First-principles data

Calculations on C36 TaCo2 in P6_3/mmc with r²SCAN with spin–orbit coupling yield a MCA constant of 1.68 MJ/m³, an E_MAE of 0.20 meV per magnetic atom, an anisotropy field of 4.2 T, a dimensionless magnetic hardness (κ) of 1.46 and a BH_max limit of 198 kJ/m³.
Calculations on La2PtGa10 in I4/mmm with r²SCAN yield a Pt-site Vzz of 4.67 ×10²¹ V/m² and an asymmetry parameter of the electric field gradient at Pt of 0.00.
With r²SCAN+rVV10 with HSE06 band edges, we obtain for monolayer BiOCl on NbC(100) (remark: this method failed a lab check: a barrier's change between two contacts, against spectra) an n-type SBH of -0.541 eV.
With HSE06 with spin–orbit coupling, we obtain for holes in Ba3SrY2Sb2O12 in R3 a highest power factor normalised by the relaxation time at 600 K of 43 ×10¹⁰ W/(m K² s) and a highest power factor normalised by the relaxation time at 900 K of 49 ×10¹⁰ W/(m K² s).
With r²SCAN, we obtain for Cs2LiLa(BO3)2 in Pbcm (at 300 K) a heat-capacity-weighted anharmonic linewidth (% of frequency) of 3.6.
Calculations on Ba3AsN in C2/m with HSE06 with spin–orbit coupling yield a Seebeck coefficient along the maximum-conductivity direction at zero doping and T = 900 K of 241 μV/K, an intrinsic S at T = 900 K along the principal axis with the second-largest σ of -303 μV/K and an intrinsic S at T = 900 K along the principal axis with the smallest σ of -116 μV/K.
Calculations on CrPd4Au in Pmmm with r²SCAN with spin–orbit coupling yield a μ_orb of Cr (spins ∥ a) of 0.037 Bohr magnetons and a μ_orb of Cr (spins ∥ b) of 0.019 Bohr magnetons.
Calculations on Eu2Ni2Br in P-6m2 with r²SCAN yield a DOS at the Fermi level of 0.60 per eV per atom and an unrenormalized Sommerfeld coefficient γ0 of 7.10 mJ/(mol K²).